Calculated properties

rutile iridium oxide, neutral H_i center, in-plane strain: +0.75% biaxial, plane: (001), cell size: 24 atoms, μ_O at the O-rich limit; PBE (remark: doubtful: it includes the strain energy of another functional's geometry); E_f 0.42 eV
monoclinic Ga3InSe4 (Cm, #8), atomically thin sheet, thickness 1 layer; PBE+D3(BJ); cleavage energy 0.30 J/m²